| Compound | System | Method | Remark | Result |
|---|---|---|---|---|
| free-standing (101) slab of polar orthorhombic (Pca21) HfO2 with 8 cation layers | polar direction c, surface excess of 1 O per 36 Å² on each side, as peroxo species | one-shot HSE06 on r2SCAN+rVV10 orbitals and geometries | not checked against measurements; it may have no barrier to the lower form; only metastable; the k-mesh can miss a band edge | electron affinity of the P+ face measured from the bulk EC 1.49 eV; EA (bulk band edge, negative polar face) 3.64 eV |
| t-Hf0.5Zr0.5O2 (001) slab in vacuum (P42/nmc, 6 cation layers) | Miller indices referred to a 3.6 × 3.6 × 5.2 Å cell, alternating Hf and Zr planes, 2 HCl adsorbed per 26 Å² cell on each surface | HSE06 on r2SCAN+rVV10 geometries | not checked against measurements; sensitive to the arrangement of H; the k-mesh can miss a band edge | χ (bulk CBM, two-surface average) 4.03 eV |
| m-ZrO2 (011) slab in vacuum (P21/c, 8 cation layers) | +3% equibiaxial strain, adsorbate-free | r2SCAN+rVV10 | not checked against measurements; the k-mesh can miss a band edge | χ (bulk CBM, two-surface average) 2.03 eV |